Calculated properties

Q: What does PBE give for rhombohedral GeTa3C3Sn [R3m]?
A: The calculated E_g is 0.00 eV.

In the lab, SiO2 (phase not stated) shows a band gap of 9.0 eV (indirect).
Task: estimate the PBE0 result for hexagonal SiO2 [P6_322].
Answer: calculated E_g 8.01 eV

Task: estimate the EAM (force field) result for Fe7Ni [C2/m] (+0.8% uniaxial strain along [100]).
Answer: mean atomic volume 11.5 Å³/atom

When MnAl (phase not stated) is measured, the formation enthalpy is -43.4 kJ/mol.
Task: estimate the MS2 result for cubic MnAl intermetallic [Pm-3m].
Answer: enthalpy of formation -0.25 eV atom⁻¹

Q: What does LDA give for hexagonal ordered GaSe0.5S0.5 [P-6m2]?
A: The elastic constant C33 is 34.70 GPa and the elastic constant C44 is 9.42 GPa.

Task: estimate the PBE0 result for B2AlP2As [P3m1] (+2.4% uniaxial strain along [0001]).
Answer: calculated E_g 1.74 eV

Q: What does PBEsol give for rhombohedral Nb5C2N3 [R-3m]?
A: The enthalpy of formation is -1.00 eV atom⁻¹.

Task: estimate the HSEsol result for an ultrathin sheet of PbSb2Te4.
Answer: ionisation energy 5.42 eV

Task: estimate the GLLB-SC result for orthorhombic ordered Cd0.5Zn0.5S0.5Se0.5 [Pmm2] (+1.6% (001) biaxial strain).
Answer: hole effective mass m_h* harmonically averaged over directions 0.323 m₀

Q: What does r²SCAN give for Cd2SeTe [Cm]?
A: The mean atomic volume is 25.9 Å³/atom.

Task: estimate the AM05 result for rhombohedral Nb5Mo3 intermetallic [R32] (remark: doubtful).
Answer: DOS near E_F (about ±0.2 eV) 1.143 states/eV per atom

Q: What does HSEsol give for an ultrathin sheet of GeSc2SeTe3?
A: The calculated minimum vertical band gap is 0.990 eV.

When PbS (Fm-3m) is measured, the shear modulus is 32.6 GPa (galena, isotropic mean value for mineral), the Young's modulus is 70.2 GPa (rock salt, ultrasonic sound velocity), the C11 is 127 GPa (rock salt, 300 K), the C12 is 29.8 GPa (cubic) and the C44 is 25 GPa (galena, single crystal, 298 K).
Q: What does PBEsol give for B1 PbS (initially R3m)?
A: The shear modulus (VRH average) is 33.04 GPa, the modulus of elasticity (Hill average) is 83.84 GPa, the elastic constant C11 is 149.3 GPa, the elastic constant C12 is 15.96 GPa, the elastic constant C44 is 19.80 GPa and the energy relative to the rock-salt phase is 0.00 meV per atom.

Task: estimate the PW91 result for monoclinic In2GeSiO7 [Cm] (+1% (010) biaxial strain).
Answer: calculated minimum vertical band gap 2.398 eV

Q: What does HSE06 give for rhombohedral Sc2H3Br3 [R32]?
A: The calculated minimum vertical band gap is 3.206 eV.

Q: What does SCAN give for cubic Cs2TlBiCl6 (cesium thallium bismuth chloride) [Fm-3m] (remark: doubtful: it includes the strain energy of another functional's geometry)?
A: The enthalpy of formation is -1.62 eV atom⁻¹.